Within rev-vdW-DF2, Al(N(CH3)2)(CH3) adsorbed on Mo(321) is found to have a d(Al_ads–Mo_surf), shortest of 2.76 Å, a d(N_ads–Mo_surf), shortest of 2.17 Å, an Al–C bond distance in the adsorbate of 1.99 Å, an Al–N bond distance in the adsorbate of 2.03 Å and a maximum C–N bond distance in the adsorbate of 1.48 Å.